First-principles data

ScHf4Co5 [P4/mmm]
functional: r2SCAN meta-GGA
elastic constant C11: 261 GPa
elastic constant C12: 82.9 GPa
elastic constant C13: 82.5 GPa
elastic constant C33: 256 GPa
elastic constant C44: 78.8 GPa
elastic constant C66: 81.3 GPa

CaZn2(PO4)2 [P-1]
functional: r2SCAN meta-GGA
elastic constant C11: 122 GPa
elastic constant C12: 55.2 GPa
elastic constant C13: 42.0 GPa
elastic constant C22: 107 GPa
elastic constant C23: 50.0 GPa
elastic constant C33: 104 GPa

niobium(IV) diphosphate [P2_1, monoclinic]
functional: r2SCAN meta-GGA
elastic constant C46: -24.0 GPa

LaPt5Al2 [Immm, orthorhombic]
functional: r2SCAN meta-GGA
elastic constant C44: 53.1 GPa
elastic constant C55: 94.1 GPa
elastic constant C66: 50.9 GPa

Pt2InSi2 [C2/m]
functional: r2SCAN meta-GGA
elastic constant C46: -13.2 GPa

C6H8Cl2CuN4 [P-1, triclinic]
functional: r2SCAN+rVV10
elastic constant C11: 25.5 GPa
elastic constant C12: 8.3 GPa
elastic constant C13: 11.5 GPa
elastic constant C22: 35.7 GPa
elastic constant C23: 19.3 GPa
elastic constant C33: 28.1 GPa

Co2P5O16 [P2/c]
functional: r2SCAN+U
elastic constant C44: 34.0 GPa
elastic constant C55: 49.0 GPa
elastic constant C66: 27.6 GPa
elastic constant C15: -0.4 GPa
elastic constant C25: -9.1 GPa
elastic constant C35: -1.0 GPa

Ca2NiN2 [I4/mmm]
functional: r2SCAN meta-GGA
elastic constant C11: 161 GPa
elastic constant C12: 50.0 GPa
elastic constant C13: 46.7 GPa
elastic constant C33: 233 GPa
elastic constant C44: 38.2 GPa
elastic constant C66: 66.7 GPa

KMgRhCl6 [P312, trigonal]
functional: r2SCAN+rVV10
elastic constant C11: 52.6 GPa
elastic constant C12: 21.5 GPa
elastic constant C13: 16.2 GPa
elastic constant C33: 23.4 GPa
elastic constant C44: 10.8 GPa
elastic constant C15: 4.8 GPa

TaNi4Ag [F-43m, cubic]
functional: r2SCAN meta-GGA
elastic constant C11: 341 GPa
elastic constant C12: 168 GPa
elastic constant C44: 117 GPa

arcanite (dipotassium sulfate)
functional: r2SCAN meta-GGA
elastic constant C44: 14.0 GPa
elastic constant C55: 21.0 GPa
elastic constant C66: 20.6 GPa

Ti4PdBi2 [I4/mcm, tetragonal]
functional: r2SCAN meta-GGA
elastic constant C11: 136 GPa
elastic constant C12: 38.9 GPa
elastic constant C13: 58.5 GPa
elastic constant C33: 191 GPa
elastic constant C44: 39.5 GPa
elastic constant C66: 37.6 GPa

SrAg2ZnF8 [P-1]
functional: r2SCAN meta-GGA
elastic constant C11: 48.6 GPa
elastic constant C12: 41.7 GPa
elastic constant C13: 47.9 GPa
elastic constant C22: 105 GPa
elastic constant C23: 50.0 GPa
elastic constant C33: 96.1 GPa

CoMn2Ti3(PO4)6 [P1, triclinic]
functional: r2SCAN+U
elastic constant C45: -3.1 GPa
elastic constant C46: -0.4 GPa
elastic constant C56: 0.9 GPa

dirubidium carbonate [P2_1/c, monoclinic]
functional: r2SCAN meta-GGA
elastic constant C46: -5.1 GPa

Na2ZnGeS4 [I-4, tetragonal]
functional: r2SCAN meta-GGA
elastic constant C11: 76.1 GPa
elastic constant C12: 28.3 GPa
elastic constant C13: 32.8 GPa
elastic constant C33: 31.3 GPa
elastic constant C44: 22.9 GPa
elastic constant C66: 2.2 GPa